rhombohedral Ba2LaRuO6 in R-3, Y-for-La substitution, 1 in 4 by optPBE-vdW (remark: not the ground state; doubtful: it includes the strain energy of another functional's geometry) -> substitution energy -0.07 eV
Zr<sub>6</sub>NO in #155, point defect C<sub>O</sub>, 1 of 4 replaced by MACE-MPA-0 (machine-learned potential) (remark: doubtful: a label or description may not fit the structure that was computed) -> substitution energy 3.94 eV
Cd<sub>3</sub>Ga<sub>2</sub>GeO<sub>8</sub> in #8, neutral point defect V<sub>Cd</sub> (site 2 of 3), 28-atom host supercell, chemical potentials taken from the elemental phases by mBEEF (remark: doubtful: it includes the strain energy of another functional's geometry) -> formation enthalpy 3.59 eV
La2TaNbO8 in P2, P substituting for O (site 1 of 4), 6.25% P by DFT (r2SCAN) -> net magnetic moment of the simulation cell (spin only) 1 μ_B, highest spin magnetic moment among all atomic sites 0.341 μ_B
Rb<sub>2</sub>PoCl<sub>6</sub> in #87 by BEEF-vdW (remark: doubtful) -> directionally averaged hole effective mass (harmonic mean) 3.087 mₑ
Ca<sub>2</sub>PtAu (110) in #123, t<sub>film</sub> = 5.0 Å by hybrid DFT (HSE06) (remark: doubtful: it includes the strain energy of another functional's geometry) -> E<sub>surf</sub> 0.66 J m-2
ordered HgS<sub>0.5</sub>Te<sub>0.5</sub> (110) in #122, t<sub>film</sub> = 6.6 Å by PBEsol+D3(BJ) -> theoretical E<sub>g</sub> 0.84 eV
GdPtP (11-20) in #187, t<sub>film</sub> = 4.1 Å by hybrid DFT (HSE06) (remark: doubtful) -> workfunction 3.73 eV
CdGeO<sub>3</sub> perovskite in #62, point defect Si<sub>Ge</sub>, 1 of 8 replaced by DFT (PBEsol) -> substitution energy -2.55 eV
Pd<sub>2</sub>NiF<sub>8</sub> (100) in #12, t<sub>film</sub> = 13.4 Å by DFT (r2SCAN) (remark: not the ground state; doubtful) -> net spin moment 0.16 μ_B/atom
SrAuAs in P-6m2 by WC (remark: doubtful: it includes the strain energy of another functional's geometry) -> formation energy from the elements -0.96 eV atom⁻¹
Ca<sub>3</sub>Ag<sub>2</sub>F<sub>8</sub> (001) in #10, t<sub>film</sub> = 9.6 Å by r2SCAN+D3(BJ)-ATM -> E<sub>surf</sub> 0.49 J m-2
CoNbGe2 in P4/nmm by DFT (PBEsol) -> DOS within ~0.2 eV of E<sub>F</sub> 0.551 states/eV per atom
chalcopyrite ZnSnP<sub>2</sub> in #122, point defect Cu<sub>Sn</sub>, 1 of 8 replaced by DFT (PBEsol) (remark: doubtful) -> substitution energy 1.65 eV
KBH<sub>4</sub> (001) in #137, t<sub>film</sub> = 9.8 Å by hybrid DFT (HSE06) -> slab thickness between the outermost nuclei 8.069 Å, minimum interatomic distance 1.224 Å
Hf<sub>2</sub>TiN<sub>2</sub> in #12 by DFT (PBEsol) (remark: without LO-TO splitting) -> ω<sub>max</sub>(Γ) 612 1/cm
ordered Mg<sub>0.4</sub>Zn<sub>0.6</sub>S in #5 by DFT (r2SCAN) -> formation energy from the elements -1.25 eV atom⁻¹
Cs<sub>2</sub>NbBr<sub>2</sub>I<sub>4</sub> in #12 by PET-MAD-S 1.6 (machine-learned potential) -> volume 40.8 Å3/atom
Ta<sub>3</sub>Ti<sub>2</sub>C<sub>5</sub> in #166, neutral point defect Ta<sub>Ti</sub>, 40-atom host supercell, chemical potentials taken from the elemental phases by DFT (PBEsol) -> formation enthalpy 0.30 eV
V<sub>3</sub>Cr<sub>4</sub> (11-20) in #160, t<sub>film</sub> = 10.1 Å by DFT (r2SCAN) -> workfunction 4.82 eV
HgZn2S3 in P3m1 by PET-OMat-S+D3(BJ) (machine-learned potential) -> Voigt–Reuss–Hill shear modulus 25.90 GPa, polycrystalline Young's modulus (Hill) 68.93 GPa, elastic tensor component C<sub>11</sub> 104.0 GPa, elastic tensor component C<sub>12</sub> 46.57 GPa, elastic tensor component C<sub>13</sub> 46.28 GPa, elastic tensor component C<sub>33</sub> 126.8 GPa
SiC2N4 in Pn-3m, Au substituting for Si, 1 in 8 by HISS -> theoretical max. energy gap near E<sub>F</sub> 4.533 eV, net magnetic moment of the simulation cell (spin only) 3 μ_B, highest spin magnetic moment among all atomic sites 1.010 μ_B
Sr2TeH2 in I4/mmm, (100) surface, 6.2 Å film by hybrid DFT (HSE06) (remark: doubtful: the run may have ended in a false, metastable or unconverged electronic or spin state) -> theoretical direct band gap 1.073 eV
Mn2GeI6, sheet by r2SCAN+rVV10 -> highest spin magnetic moment among all atomic sites 4.645 μ_B